{"formula": "Sr7Mn2O11", "sg": "I4/mmm", "xc": "r2SCAN+U", "maximum on-site magnetic moment [Bohr magnetons]": 2.51, "Js [T]": 0.00, "energy change from FM to the most stable non-FM ordering [meV per magnetic atom]": -76}
{"formula": "FeCo2Be", "sg": "Fm-3m", "case": "double counting: fixed, kelvin: 1200", "xc": "PBEsol+DMFT at 1200 K with a fixed double counting, paramagnetic", "PM-state E_gap (DMFT) [eV]": 0.0, "maximum persistent local magnetic moment along one axis in the paramagnetic state (DMFT) [Bohr magnetons]": 2.2, "largest equal-time local moment ⟨m_z²⟩^(1/2) from dynamical mean-field theory (DMFT) [Bohr magnetons]": 2.52}
{"formula": "mercuric sulfate", "sg": "Pmn2₁", "measured": "density = 6.47 g/cm³ (rhombic, 293 K)", "xc": "GGA-PBE", "calculated density [g/cc]": 5.87, "decomposition energy (negative if stable) [meV per atom]": -30, "E_coh [eV per atom]": 3.61}
{"formula": "tellurohauchecornite (BiNi₉TeS₈)", "xc": "r²SCAN", "remark": "the magnetic order is undecided", "net spin moment [μ_B/atom]": 0.00}
{"formula": "Hf₂GeO₆", "sg": "C2/c", "case": "start: r²SCAN", "xc": "G0W0@r2SCAN", "smallest direct quasiparticle gap from G0W0 on top of r2SCAN [eV]": 6.84, "r2SCAN-based G0W0 direct–fundamental gap difference [eV]": 0.09}
{"formula": "CsMnTe₂ (cesium manganese telluride)", "sg": "I4̄m2", "case": "compare: mixture", "xc": "RPBE", "RPBE equilibrium volume [Å³/atom]": 40.87, "formation energy computed using the RPBE functional [eV per atom]": -0.518, "maximum local magnetic moment (RPBE) [Bohr magnetons]": 3.99}
{"formula": "zinc-blende ZnSe", "sg": "F-43m", "measured": "band gap = 2.69 eV", "xc": "evGW0", "theoretical Eg [eV]": 2.70}
{"formula": "RbCrHfF₇ (rubidium chromium hafnium fluoride)", "sg": "Amm2", "xc": "r2SCAN+U", "formation enthalpy [eV per atom]": -3.47}
{"formula": "Cs₂GeI₄Br₂", "sg": "I4/mmm", "xc": "r2SCAN+rVV10", "formation enthalpy [eV per atom]": -1.05}
{"formula": "Mg₄Fe₃O₈ (magnesium iron oxide)", "sg": "Immm", "xc": "r2SCAN+U", "calculated density [g/cc]": 4.35, "decomposition energy (negative if stable) [meV per atom]": 64}
{"formula": "BiCuIn₂Te₂ (bismuth copper indium telluride)", "sg": "I4̄m2", "xc": "HSE", "net spin moment [μ_B/atom]": 0.00}
{"formula": "Na-Au-Cd compound NaAuCd", "sg": "Pnma", "xc": "r²SCAN", "calculated density [g/cc]": 8.06, "decomposition energy (negative if stable) [meV per atom]": -31, "E_coh [eV per atom]": 2.17, "DOS at EF [per eV per atom]": 0.30}
{"formula": "Cd₃Sb₂ (cadmium antimonide)", "sg": "P2₁/m", "measured": "Cd3Sb2 (phase not stated): formation enthalpy = -4 kcal/mol", "xc": "r2SCAN+rVV10", "formation enthalpy [eV per atom]": -0.05}
{"formula": "gallium phosphate", "sg": "C222₁", "xc": "r²SCAN", "compression modulus [GPa]": 19}
{"formula": "NiPdF6", "sg": "R-3", "measured": "saturation moment per atom = 0.177 μB (LiSbF6 type, 4.2 K, magnetization vs 1/H)", "xc": "r2SCAN+U", "maximum on-site magnetic moment [Bohr magnetons]": 1.73, "Js [T]": 0.25, "energy change from FM to the most stable non-FM ordering [meV per magnetic atom]": 1}
{"formula": "Zr-Al compound Zr₄Al₃", "sg": "P6/mmm", "measured": "density = 5.3 g/cm³ (theoretical density)", "xc": "r²SCAN", "calculated density [g/cc]": 5.36, "E_coh [eV per atom]": 5.30, "DOS at EF [per eV per atom]": 0.466}